TiAu$_4$ (space group I4/m), +1.6% biaxial strain in the (110) plane by PET-OMAD-S (machine-learned potential) => average volume per atom 16.7 Å³/atom
HfTi$_2$GeO$_8$ (space group Immm) by PBEsol => average volume per atom 10.6 Å³/atom
Sc$_3$RuGa$_3$Ge$_2$ (space group P-62m) by HSE12s+SOC => average volume per atom 17.4 Å³/atom
Hf3MoC2Si2 (space group P3m1) by r2SCAN => average volume per atom 14.7 Å³/atom
Mg2Zn2S3Te (space group P3m1) by PET-MAD-S 1.6 (machine-learned potential) => average volume per atom 23.4 Å³/atom
BaPt$_2$Cd (space group R-3m) by r2SCAN => average volume per atom 25.9 Å³/atom
RhAlCu$_6$ (space group P4/mmm) by GAM => average volume per atom 13.0 Å³/atom
Ca$_6$HfSe$_2$S$_6$ (space group Fm-3m) by HISS+SOC => average volume per atom 25.0 Å³/atom